Computed values

Bi<sub>16</sub>Ge<sub>16</sub>TcTe<sub>47</sub> (space group P1) was studied in r²SCAN+rVV10 (remark: the magnetic order is undecided), where its net magnetization equals 0.04 μ_B/atom.
Within r²SCAN+rVV10, Mg<sub>7</sub>La<sub>2</sub> (space group R-3m) is found to have a net magnetization of 0.00 μ_B/atom.
Within r²SCAN, TiTbO<sub>3</sub>Cl (space group C2/m) (remark: 4f moments left out) is found to have a net magnetization of 0.00 μ_B/atom.
Within HSE, Ti<sub>5</sub>PtBa<sub>6</sub>O<sub>18</sub> (space group P3m1) is found to have a net magnetization of 0.00 μ_B/atom.
Within r²SCAN0, ZrHf<sub>14</sub>FeO<sub>32</sub> (space group P1) (remark: the magnetic order is undecided) is found to have a net magnetization of 0.08 μ_B/atom.
HgGaSbTe (space group R3m) was studied in r²SCANh, where its net magnetization equals 0.00 μ_B/atom.
Sr<sub>4</sub>Ge<sub>2</sub>O (space group P2<sub>1</sub>/m) was studied in r²SCAN, where its net magnetization equals 0.00 μ_B/atom.
Within HSEsol, In<sub>8</sub>CuY<sub>7</sub>Te<sub>16</sub> (space group Cm) is found to have a net magnetization of 0.00 μ_B/atom.